DFT results

S substituting for one Ir atom at a depth of 0.8 Å in Si-terminated IrSi(011) (b < a < c setting, S relaxes off-site) was studied in BEEF-vdW on rescaled rev-vdW-DF2 geometries (remark: the same calculation in rev-vdW-DF2 missed its lab check on pure metals), where its substitution energy of S for Ir (S referenced to gas-phase H2S minus H2, Ir to solid Ir) equals 0.61 eV. Within RPBE on rescaled rev-vdW-DF2 geometries, a single phosphorus atom substituted into the ruthenium lattice 3.0 Å beneath the (10-10) face (remark: the same calculation in rev-vdW-DF2 missed its lab check on pure metals) is found to have a substitution energy of P for Ru (P referenced to gas-phase PH3 minus 3/2 H2, Ru to solid Ru) of 0.93 eV and an E_segr from a like site at 4.6 Å depth to this site (negative if exothermic) of 0.18 eV. Within RPBE on rescaled rev-vdW-DF2 geometries, Cl in place of one Ni atom in the top plane of the ferromagnetic Ni(111) surface (Cl relaxes off the site) (remark: the same calculation in rev-vdW-DF2 missed its lab check on pure metals; metastable, as the impurity lies lower away from the site) is found to have an energy to replace nickel with chlorine, using ferromagnetic solid nickel and gas-phase HCl minus ½ H2 as reservoirs of -0.03 eV and an E_segr from a like site at 4.0 Å depth to this site (negative if exothermic) of -3.52 eV. Within rev-vdW-DF2, a single chlorine atom substituted into the rhodium lattice 2.2 Å beneath the (111) face (remark: this method missed its lab check on pure metals) is found to have a substitution energy of Cl for Rh (Cl referenced to gas-phase HCl minus ½ H2, Rh to solid Rh) of 3.37 eV and an E_segr from a like site at 4.3 Å depth to this site (negative if exothermic) of -0.08 eV. Within BEEF-vdW on rescaled rev-vdW-DF2 geometries, substitutional Pt (Si site, 2.6 Å deep) in Si-terminated RhSi(011) (MnP prototype) (b < a < c setting) (remark: the same calculation in rev-vdW-DF2 missed its lab check on pure metals) is found to have a ΔE_sub (Pt from Pt(s), Si to Si(s)) of 2.69 eV and an E_segr from a like site at 4.2 Å depth to this site (negative if exothermic) of -0.21 eV. a single Sn-for-Si substitution in the top atomic layer of the Si-terminated (112) facet of tetragonal-phase WSi2 was studied in rev-vdW-DF2 (remark: this method missed its lab check on pure metals), where its formation energy of substitutional Sn on the Si site (relative to bulk solid α-Sn and Si) equals -0.55 eV and its E_segr from a like site at 4.4 Å depth to this site (negative if exothermic) equals -2.55 eV. Co/Si-terminated CoSi(100) with one Si atom 0.6 Å below the surface replaced by Ge was studied in r2SCAN+rVV10 on rescaled rev-vdW-DF2 geometries (remark: the same calculation in rev-vdW-DF2 missed its lab check on pure metals; the slab may have a lower magnetic state; the clean slab may be magnetic), where its ΔE_sub (Ge from Ge(s), Si to Si(s)) equals 0.60 eV. Al/Sc-terminated Al3Sc(111) with one Al atom 2.5 Å below the surface replaced by Zn was studied in rev-vdW-DF2 (remark: this method missed its lab check on pure metals), where its ΔE_sub (Zn from Zn(s), Al to Al(s)) equals 0.24 eV and its E_segr from a like site at 4.9 Å depth to this site (negative if exothermic) equals 0.09 eV. Within BEEF-vdW on rescaled rev-vdW-DF2 geometries, N substituting for one Ta atom at a depth of 4.2 Å in Si-terminated TaSi2(10-12) (N moves off-site on relaxation) (remark: the same calculation in rev-vdW-DF2 missed its lab check on pure metals) is found to have a substitution energy of N for Ta (N referenced to gas-phase NH3 minus 3/2 H2, Ta to solid Ta) of 5.15 eV. a single Hf-for-Si substitution in the top atomic layer of the Si-terminated (112) facet of tetragonal-phase MoSi2 was studied in r2SCAN+rVV10 on rescaled rev-vdW-DF2 geometries (remark: the same calculation in rev-vdW-DF2 missed its lab check on pure metals), where its ΔE_sub (Hf from Hf(s), Si to Si(s)) equals -0.09 eV and its E_segr from a like site at 4.4 Å depth to this site (negative if exothermic) equals -1.23 eV. O in place of one Ir atom 2.3 Å below the Al/Ir-terminated IrAl(110) surface (O relaxes off the site) was studied in RPBE on rescaled rev-vdW-DF2 geometries (remark: the same calculation in rev-vdW-DF2 missed its lab check on pure metals; metastable, as the impurity lies over 1 eV lower away from the site), where its substitution energy of O for Ir (O referenced to gas-phase H2O minus H2, Ir to solid Ir) equals 2.46 eV and its E_segr from a like site at 4.4 Å depth to this site (negative if exothermic) equals -0.32 eV. Within BEEF-vdW on rescaled rev-vdW-DF2 geometries, a single C_Si defect 0.6 Å beneath the Si-terminated (111) surface of C54-TiSi2 (cell edges a₀ < b₀ < c₀) (remark: the same calculation in rev-vdW-DF2 missed its lab check on pure metals; the clean surface is partly reconstructed; a host atom moved far off its site) is found to have a ΔE_f(C_Si) vs. CH4(g) − 2 H2(g) and solid Si of 2.39 eV and an E_segr from a like site at 4.4 Å depth to this site (negative if exothermic) of -1.61 eV. Ag in place of one Ir atom 1.8 Å below the Ir(100) surface was studied in RPBE on rescaled rev-vdW-DF2 geometries (remark: the same calculation in rev-vdW-DF2 missed its lab check on pure metals; the real surface reconstructs, unlike this one), where its ΔE_sub (Ag from Ag(s), Ir to Ir(s)) equals 1.80 eV and its E_segr from a like site at 3.8 Å depth to this site (negative if exothermic) equals 0.34 eV. Ta in place of one Si atom in the top plane of the Si-terminated Mo3Si(110) surface was studied in r2SCAN+rVV10 on rescaled rev-vdW-DF2 geometries (remark: the same calculation in rev-vdW-DF2 missed its lab check on pure metals), where its ΔE_sub (Ta from Ta(s), Si to Si(s)) equals 2.57 eV and its E_segr from a like site at 3.2 Å depth to this site (negative if exothermic) equals 0.73 eV. P on W's site in amorphous W2N (mean over sites) was studied in DFT-r2SCAN (remark: not checked against measurements; a learned potential made the glass), where its formation energy of the substitutional atom, bulk P and W references equals -0.53 eV. Within BEEF-vdW on rescaled rev-vdW-DF2 geometries, a single nitrogen atom substituted into the titanium lattice 2.2 Å beneath the (0001) face (N moves off-site on relaxation) (remark: the same calculation in rev-vdW-DF2 missed its lab check on pure metals; magnetic, but relaxed without spin; metastable, as a structure with a displaced host atom lies over 1 eV lower) is found to have a substitution energy of N for Ti (N referenced to gas-phase NH3 minus 3/2 H2, Ti to solid Ti) of -0.27 eV and an E_segr from a like site at 4.5 Å depth to this site (negative if exothermic) of -0.04 eV.